adsorbed Au cluster of size n = 4 on Al(111) (most favorable stacked or standing-up configuration) was studied in r2SCAN+rVV10, where its shortest Au-Au distance in the cluster equals 2.66 Å, its distance to the nearest surface Al atom equals 2.49 Å, its total Hirshfeld spin moment of the cluster equals 0.0 μB and its metal–support adhesion energy of the whole cluster, with the free cluster held in its adsorbed shape (positive if bound) equals 9.09 eV. Au_5 on clean TiN(100) (most favorable stacked or standing-up configuration) was studied in r2SCAN+rVV10, where its shortest Au-Au distance in the cluster equals 2.57 Å, its distance to the nearest surface Ti atom equals 2.57 Å, its cluster net charge from Bader analysis equals -1.52 e, its total Hirshfeld spin moment of the cluster equals 0.0 μB and its metal–support adhesion energy of the whole cluster, with the free cluster held in its adsorbed shape (positive if bound) equals 6.57 eV. Within r2SCAN+rVV10, Au_5/m-HfO2(-111) (clean surface) (most stable flat-lying geometry) is found to have a shortest Au-Au distance in the cluster of 2.57 Å, a distance to the nearest surface O atom of 2.14 Å, a cluster net charge from Bader analysis of -0.20 e, a total Hirshfeld spin moment of the cluster of 0.9 μB and a metal–support adhesion energy of the whole cluster, with the free cluster held in its adsorbed shape (positive if bound) of 3.75 eV. a 3-atom Au cluster on bare NiSi(010), in the setting Pnma, whose b is the shortest axis (lowest-energy configuration found, surface reaction allowed) was studied in r2SCAN+rVV10 (remark: may include a change of the surface itself; it reacts with the surface, and a lower structure may well be missing; the thin slab distorts; the surface is metastable, as it has a lower form), where its shortest Au-Au distance in the cluster equals 2.79 Å, its distance to the nearest surface Si atom equals 2.38 Å, its cluster net charge from Bader analysis equals -1.86 e, its total Hirshfeld spin moment of the cluster equals 0.0 μB and its metal–support adhesion energy of the whole cluster, with the free cluster held in its adsorbed shape (positive if bound) equals 9.72 eV. Within r2SCAN+rVV10, a 4-atom gold cluster supported on the bare (10-10) surface of wurtzite ZnO (most stable flat-lying geometry) is found to have a shortest Au-Au distance in the cluster of 2.54 Å, a distance to the nearest surface O atom of 2.18 Å, a cluster net charge from Bader analysis of -0.02 e, a total Hirshfeld spin moment of the cluster of 0.0 μB and a metal–support adhesion energy of the whole cluster, with the free cluster held in its adsorbed shape (positive if bound) of 4.65 eV. a 4-atom Au cluster on bare W-terminated WC(0001) (most favorable stacked or standing-up configuration) was studied in r2SCAN+rVV10, where its shortest Au-Au distance in the cluster equals 2.72 Å, its distance to the nearest surface W atom equals 2.72 Å, its cluster net charge from Bader analysis equals -1.60 e, its total Hirshfeld spin moment of the cluster equals 0.0 μB and its metal–support adhesion energy of the whole cluster, with the free cluster held in its adsorbed shape (positive if bound) equals 10.63 eV. a 6-atom Au cluster on Cu(100) (lowest heaped or upright form) was studied in r2SCAN+rVV10, where its shortest Au-Au distance in the cluster equals 2.72 Å, its distance to the nearest surface Cu atom equals 2.48 Å, its cluster net charge from Bader analysis equals -1.47 e, its total Hirshfeld spin moment of the cluster equals 0.0 μB and its metal–support adhesion energy of the whole cluster, with the free cluster held in its adsorbed shape (positive if bound) equals 12.77 eV. Within GGA-PBEsol, Au_5 cluster adsorbed on bare tetragonal W2N(001) adopting the β-Mo2N structure (most stable flat-lying geometry) (remark: the surface is metastable, as it has a lower form) is found to have a shortest Au-Au distance in the cluster of 2.84 Å, a distance to the nearest surface N atom of 2.56 Å, a cluster net charge from Bader analysis of -2.35 e, a total Hirshfeld spin moment of the cluster of 0.0 μB and a metal–support adhesion energy of the whole cluster, with the free cluster held in its adsorbed shape (positive if bound) of 14.37 eV. Au_5 cluster on hydroxylated α-Al2O3(0001) with 15.3 bridging OH groups per nm² (most favorable stacked or standing-up configuration) was studied in r2SCAN+rVV10, where its shortest Au-Au distance in the cluster equals 2.59 Å, its distance to the nearest surface O atom equals 2.18 Å, its cluster net charge from Bader analysis equals -0.23 e, its total Hirshfeld spin moment of the cluster equals 1.0 μB and its metal–support adhesion energy of the whole cluster, with the free cluster held in its adsorbed shape (positive if bound) equals 2.51 eV. Within RPBE, adsorbed Au cluster of size n = 3 on Co(0001) (most stable flat-lying geometry) is found to have a shortest Au-Au distance in the cluster of 2.78 Å, a distance to the nearest surface Co atom of 2.58 Å, a cluster net charge from Bader analysis of -0.81 e, a total Hirshfeld spin moment of the cluster of 0.3 μB and a metal–support adhesion energy of the whole cluster, with the free cluster held in its adsorbed shape (positive if bound) of 4.95 eV. Au_4 adsorbed on F-covered α-cristobalite SiO2(101) (4.9 F/nm²) (most stable flat-lying geometry) was studied in r2SCAN+rVV10 (remark: the flat form isn't level), where its shortest Au-Au distance in the cluster equals 2.57 Å, its distance to the nearest surface F atom equals 2.54 Å, its cluster net charge from Bader analysis equals 0.06 e, its total Hirshfeld spin moment of the cluster equals 0.0 μB and its metal–support adhesion energy of the whole cluster, with the free cluster held in its adsorbed shape (positive if bound) equals 0.80 eV. a 2-atom Au cluster on a θ-TaN(0001) slab whose next N plane is replaced entirely by NH (most stable flat-lying geometry) was studied in GGA-PBEsol (remark: an idealized termination), where its shortest Au-Au distance in the cluster equals 2.55 Å, its distance to the nearest surface H atom equals 2.14 Å, its cluster net charge from Bader analysis equals -0.40 e, its total Hirshfeld spin moment of the cluster equals 0.0 μB and its metal–support adhesion energy of the whole cluster, with the free cluster held in its adsorbed shape (positive if bound) equals 0.87 eV. Within GGA-PBEsol, 2-atom Au nanocluster on adsorbate-free beta-Mo2N(001) (most favorable stacked or standing-up configuration) is found to have a shortest Au-Au distance in the cluster of 2.52 Å, a distance to the nearest surface Mo atom of 2.77 Å, a cluster net charge from Bader analysis of -0.73 e, a total Hirshfeld spin moment of the cluster of 0.0 μB and a metal–support adhesion energy of the whole cluster, with the free cluster held in its adsorbed shape (positive if bound) of 3.55 eV. a 5-atom Au cluster on Ru(0001), with a quarter layer of O in hcp hollows (2×2) (lowest heaped or upright form) was studied in r2SCAN+rVV10 (remark: the slab's magnetism may be an artefact), where its shortest Au-Au distance in the cluster equals 2.69 Å, its distance to the nearest surface Ru atom equals 2.67 Å, its cluster net charge from Bader analysis equals -0.53 e, its total Hirshfeld spin moment of the cluster equals 0.0 μB and its metal–support adhesion energy of the whole cluster, with the free cluster held in its adsorbed shape (positive if bound) equals 8.86 eV. Au_6/Ge(100)-p(2×2), clean, asymmetric dimers (most favorable stacked or standing-up configuration) was studied in r2SCAN+rVV10, where its shortest Au-Au distance in the cluster equals 2.66 Å, its distance to the nearest surface Ge atom equals 2.37 Å, its cluster net charge from Bader analysis equals -1.17 e, its total Hirshfeld spin moment of the cluster equals 0.0 μB and its metal–support adhesion energy of the whole cluster, with the free cluster held in its adsorbed shape (positive if bound) equals 9.78 eV. Au_5/Si(100)-p(2×2), clean, asymmetric dimers (most stable flat-lying geometry) was studied in r2SCAN+rVV10, where its shortest Au-Au distance in the cluster equals 2.70 Å, its distance to the nearest surface Si atom equals 2.33 Å, its cluster net charge from Bader analysis equals -2.13 e, its total Hirshfeld spin moment of the cluster equals 0.0 μB and its metal–support adhesion energy of the whole cluster, with the free cluster held in its adsorbed shape (positive if bound) equals 11.50 eV. Within r2SCAN+rVV10, a 4-atom Au cluster on bare GaAs(110) (lowest flat-lying form) (remark: the flat form isn't level) is found to have a shortest Au-Au distance in the cluster of 2.62 Å, a distance to the nearest surface As atom of 2.36 Å, a cluster net charge from Bader analysis of -0.68 e, a total Hirshfeld spin moment of the cluster of 0.0 μB and a metal–support adhesion energy of the whole cluster, with the free cluster held in its adsorbed shape (positive if bound) of 5.59 eV. Within r2SCAN+rVV10, Au_4 cluster supported on a WS2 monolayer (most favorable stacked or standing-up configuration) is found to have a shortest Au-Au distance in the cluster of 2.52 Å, a distance to the nearest surface S atom of 2.26 Å, a cluster net charge from Bader analysis of -0.11 e, a total Hirshfeld spin moment of the cluster of 0.0 μB and a metal–support adhesion energy of the whole cluster, with the free cluster held in its adsorbed shape (positive if bound) of 2.59 eV. Within r2SCAN+rVV10, Au_2 cluster supported on a WSe2 monolayer (most favorable stacked or standing-up configuration) is found to have a shortest Au-Au distance in the cluster of 2.48 Å, a distance to the nearest surface Se atom of 2.40 Å, a cluster net charge from Bader analysis of -0.20 e, a total Hirshfeld spin moment of the cluster of 0.0 μB and a metal–support adhesion energy of the whole cluster, with the free cluster held in its adsorbed shape (positive if bound) of 1.41 eV. a 6-atom Au cluster on Pt(111) (lowest flat-lying form) was studied in r2SCAN+rVV10 (remark: the program warned about an electronic state), where its shortest Au-Au distance in the cluster equals 2.76 Å, its distance to the nearest surface Pt atom equals 2.70 Å, its cluster net charge from Bader analysis equals 0.03 e, its total Hirshfeld spin moment of the cluster equals 0.0 μB and its metal–support adhesion energy of the whole cluster, with the free cluster held in its adsorbed shape (positive if bound) equals 9.68 eV. Au_6 on clean MgO(100) (most stable flat-lying geometry) was studied in r2SCAN+rVV10 (remark: the flat form isn't level), where its shortest Au-Au distance in the cluster equals 2.63 Å, its distance to the nearest surface O atom equals 2.36 Å, its cluster net charge from Bader analysis equals -0.62 e, its total Hirshfeld spin moment of the cluster equals 0.0 μB and its metal–support adhesion energy of the whole cluster, with the free cluster held in its adsorbed shape (positive if bound) equals 3.03 eV. a 5-atom Au cluster on bare TaC(100) (lowest heaped or upright form) was studied in r2SCAN+rVV10, where its shortest Au-Au distance in the cluster equals 2.63 Å, its distance to the nearest surface C atom equals 2.29 Å, its cluster net charge from Bader analysis equals -1.09 e, its total Hirshfeld spin moment of the cluster equals 0.0 μB and its metal–support adhesion energy of the whole cluster, with the free cluster held in its adsorbed shape (positive if bound) equals 8.44 eV.